crystal  space group  system  theory  remark  result
Lu<sub>2</sub>TiO<sub>5</sub>  No. 63  (001) slab, 5.1 Å thick film  r2SCAN+D3(BJ)-ATM  -  surface energy 1.7 J/m²
Si<sub>2</sub>CN<sub>4</sub>  No. 7  iron atom occupying a silicon lattice site (FeSi), substituted fraction x = 1/8  DFT (r2SCAN)  doubtful: two programs disagree under PBEsol  substitution energy 4.9 eV